Computed values

Formula, Case, Method, Remark, Result
InGaZnO₄ in a low-density amorphous state at 4.75 g/cm³, "Zn atom (neighbours O at 1.84, 1.86 and 1.89 Å; nearest metal Zn at 2.71 Å; 2.8 Å from the defect) at an O vacancy (charge +2; the missing O was bonded to 1 Ga and 2 Zn; nearest metals Ga at 2.5 Å, Zn at 2.8 Å, Zn at 2.9 Å, In at 3.0 Å and Ga at 3.7 Å)", LAK on r²SCAN geometries, such values missed their lab check; a learned potential made the glass, ⁶⁷Zn quadrupole coupling C_Q (eQV_zz/h) 58.1 MHz; ηQ 0.19
the gas-phase reaction WOF → WO + F, -, a collision-limit estimate on CCSD(T)//PBE0-D3(BJ) with Lindemann falloff, not checked against measurements; spin-orbit coupling is treated only roughly; a ground state's spin is unsure, "common logarithm of an upper bound to k in s⁻¹ at 300 °C, N₂ bath gas at 100 Pa -40.6"